Computed values

- bare (100) face of TiN, reaction [C5H7O2]* + Zr(NMe2)4 → NMe2* + [C5H7O2]Zr(NMe2)3* (Zr(NMe2)4 = tetrakis(dimethylamido)zirconium) at a full inhibitor layer of acetylacetone (enol) (bound by Hacac → C5H7O2* + ½ H2; 3.4 per nm²), less one molecule per cell,, in-plane cell area 1.78 nm², pressure of the gas 10 Pa: transition-state theory on rev-vdW-DF2//r2SCAN+rVV10 (remark: not checked against measurements; from a constrained structure, not a true saddle; other bonds change too; the top may be a constrained point on the way into the layer; with estimated vibrations) log10(k$_{rev}$/s⁻¹) at 250 °C 1.4
- amorphous HfO$_{2}$ with a surface F density of 6.7 nm⁻², reaction [C2H6N]* + MoO2Cl2 → Cl* + [C2H6N]MoO2Cl at a full inhibitor layer of (dimethylamino)trimethylsilane (bound by SiMe3(NMe2) + F* → C2H6N* + SiC3H9F; 2.5 per nm²), lateral cell area: 1.19 nm²: optB88-vdW//r2SCAN+rVV10 (remark: not checked against measurements; from a constrained structure, not a true saddle; one patch of a glass that a learned potential made; the slab has a lower form) transition-state energy relative to the separated reactants -0.08 eV, activation barrier from the adsorbed state 1.14 eV